hybrid DFT (HSE06) gives monoclinic K$_{2}$SrCd$_{2}$O$_{4}$ (010) (C2/m) (3.7 Å slab) an avg. NN distance r$_{NN}$ of 2.177 Å, a z$_{max}$ − z$_{min}$ of the slab's atomic positions of 2.303 Å and a min. internuclear distance of 2.022 Å.